{"compound": "ZrOSe", "space_group": "P213", "method": "r2SCAN shifted to the HSE06 gap", "onset of direct absorption at 10 per μm [eV]": 3.72, "direct absorption at 589 nm [per μm]": 0.00, "efficiency of an ideal solar cell 0.5 μm thick by direct absorption [%]": 0.6}